[PBEsol on HSE06 geometries] monoclinic hafnium(IV) oxide, W–Mg complex (W_Hf–Mg_Hf), charge -2, spin 1, about C1 symmetry, nucleus: W with 7 O at 1.96 to 2.22 Å, part of the defect and with the most spin (remark: transition-metal guests' couplings missed their lab check; the orbital term is left out, and may be large; the isotropic part lacks core polarization): b(¹⁸³W) (hyperfine tensor with A∥ = a + 2b) = 10.2 MHz
[DFT-HSE06] ordered Hf₀.₅Zr₀.₅O₂ (Pc, No. 7), vacancy–W complex (Va_O–W_Hf), polar orthorhombic phase, Hf and Zr in alternate (001) planes, charge +3, spin 1/2, on the O site with 2 Hf and 2 Zr at a mean 2.19 Å, about C1 symmetry, nucleus: W with 6 O at 1.81 to 2.13 Å, part of the defect and with the most spin (remark: transition-metal guests' couplings missed their lab check; the orbital term is left out, and may be large; the isotropic part lacks core polarization; in a test radical the isotropic part was over 25% off the all-electron value): b(¹⁸³W) (hyperfine tensor with A∥ = a + 2b) = -35.3 MHz